Q: What does PBEsol give for the (11-20) surface of TlTaF6 in R-3m (3.9 Å film)?
A: The surface energy is 0.1 J/m2.

Task: estimate the HSE06 result for a (110)-oriented surface of Hf<sub>3</sub>SiN in Cmcm (t<sub>film</sub> = 6.4 Å) (remark: doubtful: it includes the strain energy of another functional's geometry).
Answer: surface energy 2.4 J/m2

Q: What does PET-OMat-S+D3(BJ) (machine-learned potential) give for a (010)-oriented surface of PbCd<sub>2</sub>SeTe<sub>2</sub> in Cm (t<sub>film</sub> = 11.3 Å)?
A: The surface energy is 0.3 J/m2.

Task: estimate the PBEsol result for a (110)-oriented surface of Ti<sub>2</sub>CoPd in P4/mmm (t<sub>film</sub> = 4.0 Å).
Answer: surface energy 2.0 J/m2